Simulation summary

* Si on N's site with added H near the interface of Si3N4 on the polar faces of GaN, 3.9 Å into the GaN from interface 1, the Ga face, (0001), of GaN against Si3N4: HSE06 (remark: one site in one model; its depth differs with its charge; this method missed its lab check) Fermi contact coupling of 69Ga at the atom carrying the most spin, charge state +3 -321.1 MHz
* calcium fluoride in Fm3̄m, point defect Se_F: G0W0 from r2SCAN + r2SCAN relaxation energies (remark: an unsure finite-size correction; the carriers may be the host's own; a charge may not be stable; the host's gap may be too narrow; not converged with the cell's size; not checked against measurements) ε(5+/3+) − Ev 2.45 eV
* Y,P-codoped polar orthorhombic HfO₂ (Pca2₁) with 6.25% Y and 6.25% P on the cation sites, stress-free, one quasi-random Hf28Y2P2O64 cell, uniform polarization reversal with oxygen crossing the cation planes, through Pbcm: r2SCAN+rVV10 transition-state volume per cation 33.36 Å³, calculated energy band gap (at the transition state) 2.80 eV
* reaction Ir(cod)(Cp)* → Ir(cod)* + (Cp)* on Ir(111) precovered with 1.2 (Cp) per nm², 1.61 nm² cell, cod: 1,5-cyclooctadiene: harmonic transition-state theory on RPBE//rev-vdW-DF2 (remark: DFT didn't follow the whole path; may be too fast, as any rise to the separated fragments isn't counted; the reactant is unbound in this method, so this means little) log10 k_fwd (s⁻¹) at 200 °C -1.8, log10 k_fwd (s⁻¹) at 300 °C 0.7, log10 k_fwd (s⁻¹) at 400 °C 2.5
* monoclinic zirconia in P2₁/c, F_O-Mg_Zr, charge 0, spin 1/2, on the O site with 3 Zr at a mean 2.09 Å, about C1 symmetry, nucleus: Zr with 7 O at 2.03 to 2.26 Å, 2.2 Å from the atom with the most spin: HSE06 (remark: this charge is never the stable one; the isotropic part is numerically unsure by about 3 MHz; the isotropic part lacks core polarization) ⁹¹Zr hyperfine interaction tensor eigenvalue closest to zero 10.5 MHz, ⁹¹Zr hyperfine interaction tensor eigenvalue of second-largest magnitude 10.9 MHz, A(⁹¹Zr) principal value (largest in magnitude) 12.6 MHz
* clean Si₀.₅Ge₀.₅(100)-p(2×2) with asymmetric dimers after uptake of 3.3 O/nm², removal of one surface atom as Si(g), 1.23 nm² cell: r2SCAN+rVV10 (remark: not checked against measurements; a rebuilt layer, which a real surface needn't reach; an upper bound; one random arrangement of the alloy) energy cost of removal at the easiest site found, with any ligands abstracted from the surface 6.83 eV
* molybdenum disilicide in I4/mmm, (001) cleavage through a layer of substitutional Fe on Mo sites, C11b structure, 2.44 Fe per nm² or 1 per 4 primitive cells of the plane, neutral cell, cut between atomic planes 1.33 Å apart, with Si outermost on both sides, with Fe in the crystal before cleaving: r²SCAN Bader charge on Fe 0.03 e, d_min(Fe-Si) 2.566 Å, magnetic moment on the Fe atom 1.80 μB, expansion perpendicular to the sheet -0.06 Å
* pristine cobalt (0001) substrate, N atom (bonded to N) of intact adsorbed N2, coverage 1.19 per nm²: r2SCAN ΔSCF on r2SCAN+rVV10 geometries EB(N 1s) (EF = 0, calibrated to one experimental line) 398.82 eV
* reactant complex of the gas-phase ligand exchange Al(C2H5)2(CH3) + Al(CH3)3 → Al(C2H5)(CH3)2 + Al(C2H5)(CH3)2, singlet: PW6B95-D3(BJ)//ωB97X-D3(BJ) (remark: not checked against measurements) enthalpy minus the summed enthalpies of the isolated reactants, all at 298 K -95.7 kJ/mol
* zircon-type ZrSiO₄, point defect V_Si, net spin 0 μB at charge -2 and 1 μB at charge -3, in a metastable form at charge -2: HISS (remark: one charge is never the lowest (negative U); a lower electronic state was found; one vibration describes it poorly; such barriers missed their lab check, and real ones can be far lower) classical hole-capture energy barrier from the crossing of the configuration-coordinate curves, initial charge -3 0.10 eV, activation barrier for capture of a hole at charge -3, Marcus model 0.11 eV
* interstitial Ag in amorphous Zr₂Al₂O₇, charge +1, Fermi level at mid-gap, mean over cells' lowest sites: HSE06 on r2SCAN geometries (remark: not checked against measurements; a learned potential made the glass) incorporation energy relative to an isolated Ag atom -0.73 eV
* PH₃ on the clean TiO₂-terminated tetragonal SrTiO₃(001) surface, coverage 0.83 per nm², intact: HSE06-D3//r2SCAN+rVV10 (remark: not checked against measurements; the real surface's reconstruction is left out) adsorbate binding energy Eb (more negative = stronger binding) -0.83 eV